DFT results

r2SCAN+rVV10 predicts that a surface Si atom (bonded to 4 O, and to O of the adsorbate; 3.2 Å below the adsorbate-free surface's top heavy atom) beside intact adsorbed AlMe2(OiPr) on CH3-terminated amorphous SiO2 (4.1 Si-CH3 nm⁻²) (coverage 0.69 per nm²) (remark: one small patch, and a learned potential made the glass) has a shortest Si–O bond length of 1.64 Å, a Si-O bond length (max) of 1.87 Å and a surface–adsorbate Si–O bond length of 1.76 Å.